Calculated properties

TeOCl(OH)<sub>2</sub>(H<sub>2</sub>O)⁻ (aq) (distorted square pyramidal, singlet) was studied in ωB97M-V/SMD//B3LYP-D4 with no outer waters, where its Wiberg bond order from Te to Cl equals 0.24, its Wiberg bond order from Te to oxo equals 1.11, its lowest Wiberg bond order from Te to hydroxide equals 0.60, its highest Wiberg bond order from Te to hydroxide equals 0.66 and its Wiberg bond order from Te to water equals 0.07.